According to r2SCAN, boundary diffusion of Ag in hcp Ru along the (11-22)[1-100] symmetric tilt boundary (remark: this method missed its lab check) has a solute segregation energy from the preferred site in bulk ruthenium (negative for binding) of -0.47 eV. At the RPBE level, W diffusion along the coincidence interface of Ru(0001) with Ta-terminated WC-type TaN(0001) (commensurate 16:13 interface supercell, rotated 13.9°, TaN strained 2.2%/2.2%) (remark: the same calculation in r2SCAN missed its lab check; an idealized interface; metastable, as the host can rebuild around the defect) shows a solute segregation energy from the preferred site in bulk ruthenium (negative for binding) of -0.12 eV. According to r2SCAN, Sc diffusion along the Ru(0001)/Ti-terminated TiN(111) coincidence interface (commensurate 16:13 interface supercell, rotated 13.9°, TiN strained 0.3%/0.3%) (remark: this method missed its lab check; an idealized interface) has a solute segregation energy from the preferred site in bulk ruthenium (negative for binding) of -0.35 eV. According to RPBE, Cl diffusion along the coincidence interface of Ru(0001) with Si-terminated 3C-SiC(111) (commensurate 4:3 interface supercell, rotated 30°, SiC strained 1.4%/1.4%) (remark: the same calculation in r2SCAN missed its lab check; an idealized interface) has a solute segregation energy from the preferred site in bulk ruthenium (negative for binding) of -1.83 eV. According to PBEsol, Mn diffusion along the coincidence interface of Ru(0001) with β-Si3N4(0001) (commensurate 25:3 interface supercell, rotated 30°, Si3N4 strained 2.6%/2.6%) (remark: the same calculation in r2SCAN missed its lab check; an idealized interface) has a solute segregation energy from the preferred site in bulk ruthenium (negative for binding) of -0.35 eV.